Simulation summary

formula & system & method & remark & log10 of an upper bound on the high-pressure rate constant in s⁻¹ at 200 °C & log10 of an upper bound on the high-pressure rate constant in s⁻¹ at 300 °C & log10 of an upper bound on the high-pressure rate constant in s⁻¹ at 400 °C \\
\hline
the gas-phase reaction ZrF(NMe2)3 → ZrF(NMe2)2 + NMe2 & - & a collision-limit estimate on ωB97M-V//PBE0-D3(BJ) & not checked against measurements & -20.9 & -13.8 & -8.8 \\
gas-phase reaction Al(dmae)3 → Al(dmae)2 + dmae & dmae: 2-dimethylaminoethoxo & a collision-limit estimate on ωB97M(2)//PBE0-D3(BJ) & not checked against measurements & -36.0 & -26.0 & -19.0 \\